DFT results

1. SiO2(101) (α-cristobalite, 4.9 single silanols/nm²), band of the O-H stretch of hydrogen-bonded OH bonded to Si (the lower in wavenumber of 2 such; one mode per cell) at the reacting site after the step O-H* + Mo(NtBu)2(NMe2)2 → O-Mo(NtBu)2(NMe2)* + HNMe2, lateral cell size 1.6 nm²: PBEsol (remark: the product may have lower forms) average length of the stretching bonds 1.023 Å
2. clean Si(111)-2×2 with adatoms, band of the Si-Si stretch of SiH2 bonded to two Si (mixed with the Si-Si stretch of SiH3 bonded to Si; motion of the slab's own bonds; one mode per cell) at the reacting site after the step Si2H6(g) → Si2H5* + H* (at an adatom and the nearest rest atom (bare Si and bare Si)), lateral cell size 1.5 nm²: PBEsol (remark: the product may have lower forms) average length of the stretching bonds 2.346 Å